Computed values

monoclinic CdHO (C2/m) was studied in r2SCAN+rVV10, where its electron effective mass m* (in-plane) equals 0.63 m_e, its electron DOS effective mass equals 0.47 m_e, its conduction band effective density of states Nc at 300 K equals 8e+18 cm⁻³, its energy of the next conduction band above the lowest one equals 3.31 eV, its hole effective mass mp* equals 0.82 m_e and its in-plane hole mass equals 0.75 m_e.

Within r2SCAN+rVV10, monoclinic RhI3 (rhodium(III) iodide) (C2/m) is found to have an electron effective mass m* (in-plane) of 2.3 m_e, an electron DOS effective mass of 3.4 m_e, a conduction band effective density of states Nc at 300 K of 1.6e+20 cm⁻³, an energy of the next conduction band above the lowest one of 0.07 eV, a hole effective mass mp* of 3.3 m_e and an in-plane hole mass of 4.0 m_e.

In2Te5(I) (Cc) was studied in r2SCAN+rVV10, where its electron effective mass m* (in-plane) equals 0.30 m_e, its electron DOS effective mass equals 0.69 m_e, its conduction band effective density of states Nc at 300 K equals 1.4e+19 cm⁻³, its energy of the next conduction band above the lowest one equals 0.00 eV, its hole effective mass mp* equals 0.48 m_e and its in-plane hole mass equals 0.49 m_e.

Within r2SCAN+rVV10, CaICl2 (P-1) is found to have an electron effective mass m* (in-plane) of 0.77 m_e, an electron DOS effective mass of 2.6 m_e, a conduction band effective density of states Nc at 300 K of 1e+20 cm⁻³, an energy of the next conduction band above the lowest one of 2.84 eV, a hole effective mass mp* of 3.5 m_e and an in-plane hole mass of 2.3 m_e.

orthorhombic (NH4)2Mg3(SO4)3(OH)2·2H2O (Cmc2_1) was studied in r2SCAN+rVV10, where its electron effective mass m* (in-plane) equals 0.51 m_e, its electron DOS effective mass equals 0.51 m_e, its conduction band effective density of states Nc at 300 K equals 9.1e+18 cm⁻³, its energy of the next conduction band above the lowest one equals 1.53 eV, its hole effective mass mp* equals 10 m_e and its in-plane hole mass equals 12 m_e.

Within r2SCAN+rVV10, triclinic GdPS3Se (P-1) is found to have an electron effective mass m* (in-plane) of 0.89 m_e, an electron DOS effective mass of 2.1 m_e, a conduction band effective density of states Nc at 300 K of 7.8e+19 cm⁻³, a splitting between the lowest CB and the next like-spin CB of 0.24 eV, a hole effective mass mp* of 1.5 m_e and an in-plane hole mass of 1.4 m_e.

InTiI4 (C2/m) was studied in r2SCAN+U+rVV10, where its electron effective mass m* (in-plane) equals 3.0 m_e, its electron DOS effective mass equals 7.4 m_e, its conduction band effective density of states Nc at 300 K equals 5e+20 cm⁻³, its splitting between the lowest CB and the next like-spin CB equals 0.08 eV, its hole effective mass mp* equals 0.44 m_e and its in-plane hole mass equals 0.32 m_e.

Within r2SCAN+rVV10, monoclinic At2BrY (C2/m) is found to have an electron effective mass m* (in-plane) of 0.99 m_e, an electron DOS effective mass of 2.4 m_e, a conduction band effective density of states Nc at 300 K of 9.3e+19 cm⁻³, an energy of the next conduction band above the lowest one of 0.05 eV, a hole effective mass mp* of 0.88 m_e and an in-plane hole mass of 1.1 m_e.

Within r2SCAN+rVV10, monoclinic Cl8Li2Pu (C2/m) is found to have an electron effective mass m* (in-plane) of 14 m_e, an electron DOS effective mass of 11 m_e, a conduction band effective density of states Nc at 300 K of 9.8e+20 cm⁻³, a splitting between the lowest CB and the next like-spin CB of 0.31 eV, an E_CBM(opposite spin) − E_CBM of 0.97 eV and a hole effective mass mp* of 4.7 m_e.

Within r2SCAN+rVV10, monoclinic PS2SeZn (C2/m) is found to have an electron effective mass m* (in-plane) of 0.23 m_e, an electron DOS effective mass of 0.30 m_e, a conduction band effective density of states Nc at 300 K of 4.2e+18 cm⁻³, an energy of the next conduction band above the lowest one of 1.03 eV, a hole effective mass mp* of 0.72 m_e and an in-plane hole mass of 0.50 m_e.

Within r2SCAN+rVV10, triclinic C16H16N2O10Zn (P1) is found to have an electron effective mass m* (in-plane) of 3.1 m_e, an electron DOS effective mass of 2.9 m_e, a conduction band effective density of states Nc at 300 K of 1.2e+20 cm⁻³, an energy of the next conduction band above the lowest one of 0.34 eV, a hole effective mass mp* of 19 m_e and an in-plane hole mass of 16 m_e.

Within r2SCAN+rVV10, monoclinic ordered SnTe0.25Se0.75 (Pm) is found to have an electron effective mass m* (in-plane) of 0.22 m_e, an electron DOS effective mass of 0.62 m_e, a conduction band effective density of states Nc at 300 K of 1.2e+19 cm⁻³, an energy of the next conduction band above the lowest one of 0.18 eV, a hole effective mass mp* of 0.48 m_e and an in-plane hole mass of 0.33 m_e.

Within r2SCAN+rVV10, triclinic FPtSe2 (P-1) is found to have an electron effective mass m* (in-plane) of 0.32 m_e, an electron DOS effective mass of 0.55 m_e, a conduction band effective density of states Nc at 300 K of 1e+19 cm⁻³, an energy of the next conduction band above the lowest one of 1.32 eV, a hole effective mass mp* of 0.56 m_e and an in-plane hole mass of 0.45 m_e.

Within r2SCAN+rVV10, triclinic Br7Na (P-1) is found to have an electron effective mass m* (in-plane) of 0.63 m_e, an electron DOS effective mass of 2.3 m_e, a conduction band effective density of states Nc at 300 K of 8.8e+19 cm⁻³, an energy of the next conduction band above the lowest one of 0.07 eV, a hole effective mass mp* of 1.8 m_e and an in-plane hole mass of 1.9 m_e.

BiH4Cl (P21/m) was studied in r2SCAN+rVV10, where its electron effective mass m* (in-plane) equals 0.12 m_e, its electron DOS effective mass equals 0.78 m_e, its conduction band effective density of states Nc at 300 K equals 1.7e+19 cm⁻³, its energy of the next conduction band above the lowest one equals 1.31 eV, its hole effective mass mp* equals 0.41 m_e and its in-plane hole mass equals 0.27 m_e.

Within r2SCAN+rVV10, monoclinic Br2GeN2 (C2/m) is found to have an electron effective mass m* (in-plane) of 0.31 m_e, an electron DOS effective mass of 0.90 m_e, a conduction band effective density of states Nc at 300 K of 2.1e+19 cm⁻³, an energy of the next conduction band above the lowest one of 0.98 eV, a hole effective mass mp* of 1.9 m_e and an in-plane hole mass of 1.3 m_e.